Calculated properties

1. CoPt$_{2}$NiAl$_{4}$ in Amm2: PET-OMat-S (machine-learned potential) modulus of rigidity (Hill average) 37.03 GPa, modulus of elasticity (Hill average) 103.3 GPa
2. Na$_{3}$V$_{6}$N$_{11}$ in P4bm, -3% uniaxial strain along [100], other dimensions held: DFT (PBEsol) hole effective mass m$_{h}$* harmonically averaged over directions 1.595 m0, strain energy per atom 3.884 meV/atom, longitudinal stress in uniaxial tension (+) or compression (−) -2.963 GPa